Compound & Space group & System & Functional & Remark & Result \\
\hline
Co3Pt & Pm-3m & - & MS-B86bl & - & average DOS within approximately ±0.2 eV of the Fermi level 0.695 states/eV per atom; mean Fermi speed 4.230 10⁵ m/s; spin polarization near E$_{F}$ -62.09 %; highest spin moment of any atom 1.992 Bohr magnetons \\
AlAgZr$_{2}$ & I4/mmm & cell parameters taken from Zr$_{2}$ZnAl & SCAN & - & average DOS within approximately ±0.2 eV of the Fermi level 0.789 states/eV per atom; mean Fermi speed 4.302 10⁵ m/s \\
HgTa$_{3}$ & Pm$\bar{3}$n & - & WC & - & average DOS within approximately ±0.2 eV of the Fermi level 1.543 states/eV per atom \\
Ti6PdPt & Pm-3 & +2.25% biaxial strain in the (110) plane & WC & - & average DOS within approximately ±0.2 eV of the Fermi level 1.315 states/eV per atom \\
NiFeNbSi$_{2}$ & I$\bar{4}$m2 & cell parameters taken from ZrFeNiSi$_{2}$ & r²SCAN+rVV10 & - & average DOS within approximately ±0.2 eV of the Fermi level 0.563 states/eV per atom \\
Pd$_{2}$Te & P6$_{3}$/mmc & - & rev-vdW-DF2 & - & average DOS within approximately ±0.2 eV of the Fermi level 0.624 states/eV per atom \\
hcp Fe & P63/mmc & - & HSE06 & - & average DOS within approximately ±0.2 eV of the Fermi level 0.699 states/eV per atom; mean Fermi speed 6.542 10⁵ m/s \\
Si$_{4}$GeSn$_{3}$ & R3 & - & BLYP & - & average DOS within approximately ±0.2 eV of the Fermi level 0.307 states/eV per atom \\
Al$_{2}$Cu$_{2}$Ti & I4/mmm & - & r2SCAN & - & average DOS within approximately ±0.2 eV of the Fermi level 0.337 states/eV per atom; spin polarization near E$_{F}$ 19.84 %; highest spin moment of any atom 0.717 Bohr magnetons \\
HfNbW2N4 & P3m1 & - & PBEsol & - & average DOS within approximately ±0.2 eV of the Fermi level 0.454 states/eV per atom; Hill shear modulus 136.6 GPa; E$_{VRH}$ 361.7 GPa; elastic stiffness coefficient c$_{11}$ 595.1 GPa; elastic stiffness coefficient c$_{12}$ 231.9 GPa; elastic stiffness coefficient c$_{13}$ 214.4 GPa \\
TiS2 & R3m & on the lattice of TiSe2 & LDA (VWN) & - & average DOS within approximately ±0.2 eV of the Fermi level 0.984 states/eV per atom; mean Fermi speed 1.109 10⁵ m/s \\
Cu$_{2}$VTiGe$_{4}$ & P4mm & - & r2SCAN & - & average DOS within approximately ±0.2 eV of the Fermi level 0.277 states/eV per atom \\
CuMgTe$_{2}$ & Amm2 & cell parameters taken from MgAgTe$_{2}$ & WC & - & average DOS within approximately ±0.2 eV of the Fermi level 0.493 states/eV per atom; mean Fermi speed 4.459 10⁵ m/s \\
TiHf$_{2}$Se$_{4}$Te$_{2}$ & P3m1 & applied [11$\bar{2}$0]–[0001] shear of +2.25% & LDA & - & average DOS within approximately ±0.2 eV of the Fermi level 0.271 states/eV per atom \\
CdAuCs$_{2}$I & P4/nmm & 6 GPa & PBEsol+D3 & doubtful & average DOS within approximately ±0.2 eV of the Fermi level 0.187 states/eV per atom \\
AlBNAs & Pmm2 & cell parameters taken from AlBNP & HSE06 & - & average DOS within approximately ±0.2 eV of the Fermi level 0.142 states/eV per atom \\